First-principles data

GdSeO₃Cl (space group Pnma, no. 62), substitutional F on the O site (2-fold site), 1 in every 12 substituted
functional: PBEsol
substitution energy E_sub: -0.07 eV

MgZr9In2 (space group P4/mmm), Ca substituting for Mg, 1 in 4
functional: r²SCAN
substitution energy E_sub: 1.78 eV